DFT results

crystal	symmetry	theory	remark	formation energy referenced to the Pm phases of Ni₆Cu₂SnPb₁₁ and Ni₆Ag₂SnPb₁₁ [meV/atom]
monoclinic Ni₆CuAgSnPb₁₁	Pm	LDA	doubtful: it includes the strain energy of another functional's geometry	2.609